Computed values

Calculations on an anatase cell of 8 TiO2 units in which indium replaces 2 of the titanium atoms and chlorine replaces 2 of the oxygen atoms (lowest arrangement found, stress-free, space group Cm, the ideal anatase cell's axes a ≤ b) with PBEsol on r2SCAN+rVV10 geometries (remark: not checked against measurements; the anatase cell is probably only metastable) yield a site-averaged aa component of the Ti Born effective charge tensor of 5.61 e, a ⟨Z*bb⟩ of Ti of 4.40 e, an average Born effective charge of Ti along the c axis of 5.13 e, a site-averaged aa component of the In Born effective charge tensor of 3.80 e, a ⟨Z*bb⟩ of In of 3.74 e and an average Born effective charge of In along the c axis of 3.57 e.